DFT results

Calculations on a Fe atom occupying a Mn lattice site (Fe_Mn) in Na2MnTiS4 (P2/m) (1 in 4) with HSE06 yield a largest single-site spin moment (m_max) of 4.455 μB.
Calculations on a neutral La-on-Y antisite in La2YNi (Pnma) (32-atom cell, from the pure elements) with PET-OMat-S (machine-learned potential) yield a formation energy of 0.01 eV.
With PBEsol, we obtain for a neutral Se-on-Pb antisite (Se_Pb) in PbSe2 (Pnnm) (24-atom cell) a calculated highest occupied to lowest unoccupied eigenvalue gap of 0.000 eV.
Calculations on a neutral Si-on-Ge antisite (site 8 of 8) in Ge2Si (Pmm2) (48-atom cell) with HSEsol+SOC yield a calculated widest band gap in the vicinity of the Fermi level of 0.745 eV and a calculated highest occupied to lowest unoccupied eigenvalue gap of 0.745 eV.
Calculations on the (100) surface of SiSn (C2) (3.8 Å film, hydrogen-capped) with PBEsol yield an E_vac − E_CBM of 2.79 eV.
Calculations on a Cd atom occupying a Cu lattice site (Cd_Cu) in CoCuF6 (C2/m) (1 in 4) with r2SCAN yield a net spin magnetisation per cell of 23 μB and a largest single-site spin moment (m_max) of 3.355 μB.
Calculations on the (110) surface of IrCu (P4/nmm) (7.7 Å film) with r2SCAN+SOC (remark: doubtful: it includes the strain energy of another functional's geometry) yield a surface energy per unit area of 2.64 J m⁻².
Calculations on the (101) surface of tetragonal NaAlH4 (4.5 Å film) with HSE06 yield a calculated E_g (direct) of 6.047 eV.
As measured, Sr6Ga5N (R-3c) has a = 7.58, c = 40.413 Å (trigonal). Calculations on Sr6Ga5N (R-3c) with r2SCAN yield a unit-cell parameter a of 7.547 angstrom and a c lattice constant of 40.29 angstrom.
With LDA, we obtain for a Bi atom occupying a Sn lattice site (Bi_Sn) (site 2 of 2) in Sr9Sn3O2 (P-3m1) (1 in 6) a calculated highest occupied to lowest unoccupied eigenvalue gap of 0.000 eV.
Calculations on a (110) film of Cu8Sb (about 11 Å thick, with Au for the outermost Cu) with PBEsol yield an electron work function of 5.45 eV.
Calculations on BaMgAu2 (R-3m) with MACE-MPA-0 (machine-learned potential) (remark: without LO-TO splitting) yield a highest Γ-point phonon frequency of 226 1/cm.